First-principles data

- rhombohedral TaNbMo3Mn (space group R3m), with the lattice vectors of TaNbV3Mn: PBE average nearest-neighbor distance ⟨dNN⟩ 2.609 Å, Mo-site bond length averaged over the 6 nearest neighbours 2.505 Å